Computed values

compound	space group	case	method	remark	result
pair of neutral S and Sc atoms in vacuum	-	lowest-lying state found, central collision (b = 0), energy in the centre-of-mass frame	scalar-relativistic CCSD(T)	not checked against measurements	turning-point distance for a collision energy of 3000 eV 0.2951 Å
ZnF$_2$(110)	-	top Zn atom (originally bonded to 5 F) carrying 2 NMe2 (the surface has 2 F fewer), 1.65 nm^2 surface supercell	r2SCAN+rVV10	a state may be metastable	Zn Bader charge 1.22 e; Q$_{Bader}$(ligands, total) -0.91 e; Δz(Zn), outward positive 1.83 Å; minimum Zn-surface bond length 2.06 Å; remaining back-bond count of the Zn atom to the surface 2
reconstructed, initially bare β-Ga$_2$O$_3$(010) surface with 0.7 HBr/nm² adsorbed	-	1.37 nm^2 surface supercell	r2SCAN+rVV10	-	avg. Bader partial charge prior to modification, surface O binding 1 added H -1.21 e; ⟨q$_{Bader}$⟩ after modification, surface O coordinated by 1 added H -1.27 e; average initial length of the O–Ga back bonds left unbroken by the modification, for surface O atoms that bond to 1 added H 1.825 Å; post-modification average O–Ga back-bond distance (unbroken bonds) at surface O sites with 1 added H 1.937 Å
4H-SiC	-	Ga atom occupying a Si lattice site, 4H phase, 1×10²⁰ cm⁻³ defects on Si h sites, charge state -1, without free-carrier scattering	r2SCAN + T-matrix and Boltzmann transport	this method missed its lab check on dopants that give free carriers; the defect's scattering is probably a little low	average phonon-defect scattering rate at 2 THz 0.21 ns⁻¹; average phonon-defect scattering rate at 3 THz 1.6 ns⁻¹; average phonon-defect scattering rate at 4 THz 9.5 ns⁻¹; average phonon-defect scattering rate at 6 THz 310 ns⁻¹; average phonon-defect scattering rate at 8 THz 85 ns⁻¹; average phonon-defect scattering rate at 12 THz 69 ns⁻¹
S_Sc in Al$_3$Sc(111) (Al/Sc-terminated, site depth 4.9 Å)	-	sulfur relaxes away from the ideal site	rev-vdW-DF2	this method missed its lab check on pure metals	formation energy of substitutional S on the Sc site relative to H$_2$S(g) − H$_2$(g) and Sc(s) 2.26 eV
trigonal Ni$_2$Al$_3$ intermetallic	P$\bar{3}$m1	bound H–vacancy pair, with the vacancy on the Al site,, lowest in energy of the symmetry-distinct Al sites	RPBE on rescaled r2SCAN geometries	not checked against measurements; includes the vacancy's move to another kind of site	log10 of the vacancy concentration per host atom required to trap 50% of the H at 100 °C -10.3; log10 of the vacancy concentration per host atom required to trap 50% of the H at 400 °C -6.3; log10 of the vacancy concentration per host atom required to trap 50% of the H at 800 °C -4.5
amorphous InGaZnO4 of low density (5.24 g/cm³)	-	Zn atom (neighbours O at 1.92, 2.01 and 2.10 Å; H at 1.74 Å; nearest metal Zn at 2.91 Å; 1.74 Å from the defect) at an O vacancy holding one H (charge 0; as H on metal; the missing O was bonded to 2 In and 2 Zn; nearest metals In at 1.8 Å, In at 2.2 Å, Zn at 2.3 Å, Zn at 2.5 Å and Ga at 4.0 Å)	HSE06 on r2SCAN geometries	not checked against measurements; a learned potential made the glass; the isotropic part lacks core polarization; this form is never the stable one in HSE06	isotropic HFCC of ⁶⁷Zn 37.9 MHz; principal value of A(⁶⁷Zn) with the smallest magnitude 34.7 MHz; principal ⁶⁷Zn hyperfine coupling constant of intermediate magnitude 35.5 MHz; largest-magnitude principal value of the ⁶⁷Zn hyperfine tensor 43.5 MHz
BaGe3	P63/mmc	r2SCAN structure	hybrid DFT (HSE06)	-	mean Fermi velocity v$_F$ 12.6 ×10⁵ m/s
Zr(NMe2)4 adsorbed on a free monolayer of MoS2, with one top S in 16 missing	-	molecular adsorbate, areal density 0.72 nm⁻²	r2SCAN+rVV10	the gap nearly closes, so it's sensitive to the cell and method; a bond of the surface opens	deformation energy of the surface 0.01 eV; molecular deformation energy on adsorption 0.31 eV; interaction term of the adsorption energy, with adsorbate and surface in their deformed geometries -1.22 eV; non-local van der Waals contribution to the adsorption energy -0.81 eV
amorphous multicomponent oxide with In, Ga and Zn cations in a mole ratio of 5:1:3	-	O atom (bonded to 1 In, 1 Ga and 2 Zn; 3.94 Å from the defect) at interstitial H (charge +1; as a hydroxyl; nearest metals Zn at 2.3 Å, In at 2.6 Å, In at 2.7 Å, In at 2.8 Å and In at 2.9 Å)	HSE06 on r2SCAN geometries	such values missed their lab check; a learned potential made the glass; the sign means little, as η is near 1	¹⁷O quadrupolar coupling constant C_Q 2.21 MHz
amorphous multicomponent oxide with In, Ga and Zn cations in a mole ratio of 2:1:1	-	O atom (bonded to 4 In at 2.13 to 2.38 Å), undefected host, quenched structure no. 7	HSE06 on r2SCAN geometries	such values missed their lab check; a learned potential made the glass; the sign means little, as η is near 1	¹⁷O quadrupolar coupling constant C_Q 1.01 MHz
AlI$_3$ on Al/Ir-terminated IrAl(110) with 7.8 preadsorbed Cl atoms/nm²	-	cell cross-section 1.02 nm^2	rev-vdW-DF2	the layer rearranges into a higher form than its reference, and a lower one may exist	shortest I-Ir distance (adsorbate I, surface Ir) 2.76 Å; longest Al–I bond in the adsorbed species 2.63 Å
Cl$_2$ adsorbed on the hydroxylated monoclinic ZrO$_2$ ($\bar{1}$11) surface (4.5 bridging OH/nm²)	-	molecular adsorbate, areal density 0.75 nm⁻²	HSE06-D3//r2SCAN+rVV10	not checked against measurements; at best metastable, as a reacted form is lower in r2SCAN+rVV10; a bond of the surface opens	electronic adsorption energy ΔE$_{ads}$, exothermic negative -0.79 eV
pristine α-Al$_2$O$_3$(0001)	-	surface Al atom (bonded to 3 O, and to Cl of the adsorbate; 0.5 Å above the adsorbate-free surface's top heavy atom; one of 2 alike) beside the adsorbed product of the step HfCl3* → HfCl2* + Cl* (earlier: HfCl4 dissociates at its bond to Cl), θ = 0.73 nm⁻²	r2SCAN ΔSCF on r2SCAN+rVV10 geometries	its lab check passed, but had no case like this; the product may have lower forms	E$_B$(Al 2p3/2) − E$_B$(substrate Al 2p3/2) -0.70 eV; Al 2p3/2 initial-state shift vs. the substrate line -1.00 eV; final-state contribution to the Al 2p3/2 core-level shift relative to the substrate peak 0.30 eV
AlMe2Cl on the clean (100) surface of nickel	-	molecular adsorbate, areal density 1.04 nm⁻²	r2SCAN+rVV10	at best metastable, as a reacted form is lower in r2SCAN+rVV10	Q$_{Bader}$(adsorbate), net 0.40 e; ΔΦ -0.13 eV; adsorbate spin magnetic moment from Hirshfeld partitioning (absolute value) 0.07 μ_B
H-terminated Si(001)-(2×1) apart from the reaction site, with one Ge atom in the nearest equivalent top-layer site not bonded to the reaction site	-	reaction SiH2Cl2(g) → SiH2Cl* + Cl* (dissociative adsorption) at the two atoms of one dimer (bare Si and bare Si), periodic surface cell, 2.36 nm²	transition-state theory on HSE06-D3(BJ)//r2SCAN+rVV10 with a CCSD(T) cluster correction	r2SCAN+rVV10 missed its lab check on barriers	log10 of the rate coefficient in s⁻¹ for crossing the barrier out of the adsorbed state at 800 °C 11.3; log10 of the rate coefficient in s⁻¹ for crossing the barrier out of the adsorbed state at 1000 °C 11.4
bare Ru(0001) surface	-	surface Ru atom (bonded to 9 Ru, and to O and C of the adsorbate; level with the adsorbate-free surface's top heavy atom; one of 2 alike) beside intact adsorbed CO2, θ = 0.99 nm⁻²	RPBE ΔSCF on r2SCAN+rVV10 geometries	-	Ru 3d5/2 XPS peak position on a Fermi-referenced binding-energy scale calibrated with one measured line 279.88 eV; E$_B$(Ru 3d5/2) − E$_B$(substrate Ru 3d5/2) -0.11 eV
bixbyite In$_2$O$_3$	Ia$\bar{3}$	Cr atom occupying an In lattice site, 6-fold O-coordinated In site, mean distance 2.18 Å, total magnetic moment 2 μB for q = +1 and 3 μB for q = 0, metastable configuration for q = +1	DD-r2SCAN	-	configuration coordinate displacement ΔQ for the +1/0 transition 1.52 amu^½ Å; maximum atomic displacement between charge states +1 and 0 0.14 Å
dimerized Si(100)-(2×1) slab bearing one OH per dimer along one side of the row and one H per dimer along the other	-	bis(ethylcyclopentadienyl)ruthenium adsorbed on a full inhibitor layer of (dimethylamino)trimethylsilane (bound by SiMe3(NMe2) + H* → SiC3H9* + C2H7N; 3.4 per nm²), simulation cell cross-section 1.18 nm²	optB88-vdW//r2SCAN+rVV10	not checked against measurements; crowded by its periodic images	molecular adsorption energy, E(surface + molecule) − E(surface) − E(molecule) -0.89 eV
the reaction CCHCHC(C)CC* → CCHCHC(C)C* + C* on Ir(211)	-	-	RPBE//rev-vdW-DF2	-	forward activation barrier from the adsorbed reactant 1.89 eV
hydrogen interstitial (H_i) in a-In-Ga-Zn-O with In:Ga:Zn = 3:2:1	-	independent structural model 7 with 174 atoms	hybrid DFT (HSE06)	a learned potential made the glass; the activation energy is too high, to judge by measurements	long-range diffusion barrier relative to the most stable site, q = +1 1.41 eV
gas-phase dissociative ionization e⁻ + BH2(SiMe3) → BH2⁺ + SiMe3 + 2 e⁻	-	-	PBE0-D3(BJ)//ωB97X-D3(BJ)	not checked against measurements	0 K thermochemical limit for the reaction 12.01 eV
thermal ALD of IrSi on Si-terminated IrSi(011) (axes b < a < c) from Ir(acac)3, then SiH4	-	doses: 10 Pa for 2 s then 100 Pa for 10 s, with 5 s purges, acac: acetylacetonate	a mean-field microkinetic model on optB88-vdW//rev-vdW-DF2 (worse than guessing on published processes)	this model missed its lab check; growth from the precursor alone may be false; the model has no sink for the precursor's carbon, so any that stays limits growth; no growth of IrSi, with solid SiO2 favoured; that may be false, as this functional puts deposition too far uphill	net growth per cycle (GPC) of Ir at 300 °C 0.10 atoms/nm²; net growth per cycle (GPC) of Si at 300 °C 0.17 atoms/nm²
cleavage of the InCl$_2$–NC$_4$H$_8$ bond in gas-phase InCl$_2$(NC$_4$H$_8$)	-	ligand: pyrrolidino	PBE0-D3(BJ)//ωB97X-D3(BJ)	not checked against measurements	ΔE$_{diss}$(0 K) 2.14 eV
Ge-substituted anatase TiO$_2$ (5 Ge on Ti sites per 8 formula units)	-	single SQS, zero stress, space group P2, ideal anatase axes with a ≤ b	r2SCAN+rVV10	this method missed its lab check	soft-mode frequency along the a axis 311 cm-1; ω$_{soft}$ (E ∥ b) 311 cm-1; soft-mode frequency (E ∥ c) 341 cm-1; soft-mode fraction of the ionic dielectric constant along a 0.25; soft-mode dielectric strength normalised to the sum over all polar phonons (E ∥ b) 0.25; fractional soft-mode contribution to ε$_{ion}$ along c 0.12
rutile TiO$_2$–SiO$_2$ with (101) superlattice ordering	-	1/3 cation-layer sequence, zero stress, sp. gr. P21	r2SCAN+rVV10	not checked against measurements	mean bond distance around Ti 1.927 Å; shortest Ti bond length 1.893 Å; ECoN(Ti) 5.9; maximum Ti displacement from the ideal position 0.04 Å; mean bond distance around Si 1.784 Å; shortest Si bond length 1.747 Å
α-cristobalite SiO$_2$(101) with 4.9 Q3 silanols (single Si-OH) per nm²	-	reaction O-Hf(C5H5)(NMe2)2* + O3 → O-Hf(NMe2)2(C5H5O3)* (oxidant's insertion; following O-H* + HfCp(NMe2)3 → O-Hf(C5H5)(NMe2)2* + HNMe2; the grafted Hf is bonded to one O of the surface), periodic surface cell, 1.63 nm²	transition-state theory on HSE06-D3(BJ)//r2SCAN+rVV10	not checked against measurements; a lower path may exist; a spin crossing wasn't calculated; an electron probably moves on adsorption; its electronic state is in doubt; one determinant describes ozone poorly; the surface has already gained unpaired spins	log10 of the rate coefficient in s⁻¹ for crossing the barrier out of the adsorbed state at 100 °C 3.1; log10 of the rate coefficient in s⁻¹ for crossing the barrier out of the adsorbed state at 200 °C 4.9; log10 of the rate coefficient in s⁻¹ for crossing the barrier out of the adsorbed state at 300 °C 6.0; log10 of the rate coefficient in s⁻¹ for crossing the barrier out of the adsorbed state at 400 °C 6.8
pair of neutral O and Sn atoms in vacuum	-	ΔE = E$_{pair}$ − ΣE_atom, lowest electronic state identified	scalar-relativistic r2SCAN	not checked against measurements	interaction energy ΔE$_{int}$ at 0.5 Å 818.4 eV; interaction energy ΔE$_{int}$ at 0.6 Å 456.8 eV; interaction energy ΔE$_{int}$ at 0.7 Å 267.2 eV; interaction energy ΔE$_{int}$ at 0.8 Å 162.7 eV; interaction energy ΔE$_{int}$ at 0.9 Å 101.9 eV; interaction energy ΔE$_{int}$ at 1 Å 64.17 eV
pair of neutral He and Nb atoms in vacuum	-	ΔE = E$_{pair}$ − ΣE_atom, lowest electronic state identified	scalar-relativistic Hartree-Fock	not checked against measurements	interaction energy ΔE$_{int}$ at 1.3 Å 5.767 eV; interaction energy ΔE$_{int}$ at 1.4 Å 3.656 eV; interaction energy ΔE$_{int}$ at 1.5 Å 2.308 eV; interaction energy ΔE$_{int}$ at 1.6 Å 1.463 eV; interaction energy ΔE$_{int}$ at 1.8 Å 0.629 eV; interaction energy ΔE$_{int}$ at 2 Å 0.329 eV
tris(N,N'-diisopropylformamidinato)yttrium adsorbed on bare Cu(111)	-	molecular adsorbate, areal density 0.67 nm⁻²	rev-vdW-DF2	the same calculation in r2SCAN+rVV10 missed its lab check	electronic adsorption energy ΔE$_{ads}$, exothermic negative -1.27 eV
gaseous Ta(OH)4	-	-	PBE0-D3(BJ)	-	interatomic distance between the central tantalum atom and the oxygen atom of the ligand 1.904 Å; IAO net atomic charge on the central tantalum atom 1.53 e; Bader charge of the central Ta atom 2.52 e
hydroxylated monoclinic HfO$_2$($\bar{1}$11) surface (2.3 terminal OH/nm², 2.3 bridging OH/nm²)	-	adsorbed product of the step O-H* + Si(nPr)(OMe)3 → O-Si(nPr)(OMe)2* + MeOH, θ = 0.76 nm⁻²	r2SCAN on r2SCAN+rVV10 geometries	the product may have lower forms	adsorbate-induced vacuum level shift relative to the adsorbate-free surface -0.37 eV